{"compound": "MoB4", "space_group": "P63/mmc", "method": "r²SCAN", "resistivity from phonons at 300 K (in the basal plane) [μΩ cm]": 26.04, "resistivity from phonons at 300 K (along c) [μΩ cm]": 4.049, "electron-phonon coupling constant λ": 0.204, "electrons' mean free path at 300 K [nm]": 26.53}
{"compound": "SrLaSi4", "space_group": "I-4m2", "method": "r²SCAN", "resistivity from phonons at 300 K (in the basal plane) [μΩ cm]": 21.69, "resistivity from phonons at 300 K (along c) [μΩ cm]": 66.23, "electron-phonon coupling constant λ": 0.423, "electrons' mean free path at 300 K [nm]": 8.196}
{"compound": "tetragonal RhLaSiN", "space_group": "P4/nmm", "method": "r²SCAN", "resistivity from phonons at 300 K (in the basal plane) [μΩ cm]": 42.63, "resistivity from phonons at 300 K (along c) [μΩ cm]": 34.54, "electron-phonon coupling constant λ": 0.597, "electrons' mean free path at 300 K [nm]": 4.687}
{"compound": "hexagonal Ba-Zn-Ga compound BaZnGa", "space_group": "P-6m2", "method": "PBEsol", "remark": "doubtful: two programs disagree under PBEsol", "resistivity from phonons at 300 K (in the basal plane) [μΩ cm]": 43.26, "resistivity from phonons at 300 K (along c) [μΩ cm]": 150.5, "electron-phonon coupling constant λ": 0.774}